formula; space group; case; expt.; theory; remark; result
C15 HfCo2; -; -; -; r²SCAN; -; "hafnium phonon band centre 110 1/cm; cobalt phonon band centre 216 1/cm"
FeP2O7; P21/m; -; -; r²SCAN+U; -; "vibrational Helmholtz free energy at 50 K 87 meV/atom; vibrational Helmholtz free energy at 100 K 85 meV/atom; vibrational Helmholtz free energy at 200 K 76 meV/atom; vibrational Helmholtz free energy at 298 K 61 meV/atom; vibrational Helmholtz free energy at 600 K -19 meV/atom; vibrational Helmholtz free energy at 1000 K -177 meV/atom"
La2HfN2Se2; I4/mmm; -; -; HSE06 + SOC; -; "a-axis electrical conductivity per relaxation time σ/τ of the undoped material at 900 K 0.00048 ×10¹⁸ per Ω m s; σc/τ (undoped, 900 K) 6.3e-05 ×10¹⁸ per Ω m s"
LaSiBO5; P31; -; -; r²SCAN; -; "lanthanum phonon band centre 132 1/cm; silicon phonon band centre 594 1/cm; boron phonon band centre 838 1/cm; oxygen phonon band centre 518 1/cm"
In2GaVO6; R3; at 300 K; -; r²SCAN+U; -; "percentage ratio of third-order to harmonic forces under classical thermal sampling 16; four-phonon share of heat-carrying phonon scattering in per cent 4; 100 × κC/(κP + κC) 6"
RbYS2; R-3m; -; -; HSE06; -; "electronic part of the relative permittivity (εel) 4.31; refr. index 2.08; birefringence Δn 0.180; sub-bandgap reflectance 0.122; αel 13.5 Å³ per formula unit"
MnTiO3; R3c; -; -; r²SCAN+U; -; total magnetic moment per atom 0.00 μB per atom
MnSn2; I4/mcm; at a temperature of 300 K; -; r²SCAN; "metallic, and in good metals electrons carry most of the heat; the lattice part leaves out scattering by electrons, so may be too high"; "κe at 300 K (Wiedemann–Franz, PBEsol) 13 W/m·K; κL 2.4 W/m·K; phonon thermal conductivity of the isotopically pure crystal 2.4 W/m·K; lattice contribution to the thermal conductivity with 100 nm grains 1.7 W/m·K; lattice contribution to the thermal diffusivity 1.3 mm²/s; heat capacity at constant volume (Cv) 1.91 MJ/(m³ K); Cv-weighted anharmonic phonon linewidth as % of frequency 2.6"
Sr2Ru3O8; C2/m; -; -; r²SCAN and HSE06; -; "frequency of the strongest IR mode 470 1/cm; highest infrared intensity among the vibrational modes 3532 km/mol; summed IR intensity ΣI_IR 11891 km/mol; highest polar LO phonon frequency 688 1/cm"
CdPtF6; R-3; at a temperature of 300 K; -; r²SCAN; -; "50% quantile of the κL-weighted phonon frequency distribution for a 100 nm grain size 41 1/cm; 90% quantile of the κL-weighted phonon frequency distribution for a 100 nm grain size 108 1/cm"
Cs2HAsO4·2H2O; P21/c; -; -; r²SCAN; without LO-TO splitting; top zone-centre optical mode 3423 1/cm
MgCdSe2; R3m; -; -; r²SCAN+rVV10 and r²SCAN; -; "Fröhlich α (electrons) 0.561; electron-polaron binding energy Eb 18 meV; polaron-renormalized electron effective mass 0.17 m0; hole–LO-phonon Fröhlich coupling αh 1.27; polaronic binding energy of a hole 40 meV; h⁺ polaron eff. mass 1.0 m0"
FeI2; C2/m; -; "FeI2 (P-3m1): formation enthalpy = -113 kJ/mol (298 K); FeI2 (hexagonal, P-3m1): density = 5.31 g/cm³"; r²SCAN+U+rVV10; -; "distance to the convex hull 0.0 meV/atom; ρ 5.30 g cm⁻³; energy of formation including the spin-orbit interaction -0.414 eV/atom"
SrSb2F12; P-1; hole-type charge carriers; -; r²SCAN + SOC; The holes are so heavy that they may hop rather than move in bands, which the calculation assumes; "S (300 K, doping 1e+18 cm⁻³) 813 μV K⁻¹; S (300 K, doping 1e+19 cm⁻³) 615 μV K⁻¹; S (300 K, doping 1e+20 cm⁻³) 417 μV K⁻¹; S (300 K, doping 1e+21 cm⁻³) 222 μV K⁻¹"
In3GaO6; R-3; holes; -; HSE06 + SOC; -; "S (900 K, doping 1e+18 cm⁻³) 854 μV K⁻¹; S (900 K, doping 1e+19 cm⁻³) 656 μV K⁻¹; S (900 K, doping 1e+20 cm⁻³) 457 μV K⁻¹; S (900 K, doping 1e+21 cm⁻³) 259 μV K⁻¹"
SnBrCl; Pnma; -; -; r²SCAN+rVV10; -; "tin phonon band centre 79 1/cm; bromine phonon band centre 89 1/cm; chlorine phonon band centre 152 1/cm"
Hf2AlN MAX phase; P63/mmc; -; -; PBEsol + SOC; -; energy below which phonons contribute half of the electrical resistivity at 77 K 17 meV
Ba2Zr3S8; C2/m; at a temperature of 300 K; -; r²SCAN+rVV10; -; "κ_lat (a axis) 2.1 W/m·K; b-direction phonon thermal conductivity kph 2.1 W/m·K; lattice thermal conductivity along the c axis 3.1 W/m·K"
AgScO2; P63/mmc; -; -; r²SCAN; -; "vibrational Helmholtz free energy at 50 K 58 meV/atom; vibrational Helmholtz free energy at 100 K 55 meV/atom; vibrational Helmholtz free energy at 200 K 43 meV/atom; vibrational Helmholtz free energy at 298 K 23 meV/atom; vibrational Helmholtz free energy at 600 K -76 meV/atom; vibrational Helmholtz free energy at 1000 K -265 meV/atom"
CaFe2O4-type BaLa2O4; -; conduction electrons; -; r²SCAN + SOC; -; "S (300 K, doping 1e+18 cm⁻³) -484 μV K⁻¹; S (300 K, doping 1e+19 cm⁻³) -288 μV K⁻¹; S (300 K, doping 1e+20 cm⁻³) -119 μV K⁻¹; S (300 K, doping 1e+21 cm⁻³) -24 μV K⁻¹"
Cu2CoCrO4; P-3m1; -; -; r²SCAN+U; -; "298 K rms displacement ⟨u_c²⟩^(1/2) of oxygen atoms 0.060 Å; u_rms of O perpendicular to c at 298 K 0.067 Å"
Heusler Ni2CuSn; -; -; -; r²SCAN; -; "slope of ω(P) for the highest-energy phonon 2.9 cm-1/GPa; Grüneisen constant of the highest-frequency vibration 2.12; minimum mode Grüneisen parameter for frequencies at or above 50 cm-1 2.12; bulk modulus 169 GPa"
Sm3AgSiS7; P63; at a temperature of 300 K; -; r²SCAN; -; "median group velocity of heat-carrying phonons along the direction of highest thermal conductivity 1.8 km s⁻¹; τ_median of heat carriers along the axis of largest κ 9.8 ps"
Sr2InRuO6; P21/c; -; -; r²SCAN; -; "max. phonon frequency 753 1/cm; mean vibrational frequency 306 1/cm; θD (from mean phonon frequency) 587 K; largest gap in the vibrational density of states (VDOS) 83 1/cm; zero-point vibrational energy 56.9 meV/atom; specific heat capacity at constant volume cV (T = 298 K) 0.417 J/g·K"